Calculated properties

Hf2S (P63/mmc, no. 194), ε_biax = -2.4% in the (0001) plane by DFT-PBE → strain component in the direction normal to (0001) 1.705 %
MgZn2O3 (P3m1, no. 156), ε_biax = +1.5% in the (0001) plane by DFT-PBE → strain component in the direction normal to (0001) -1.535 %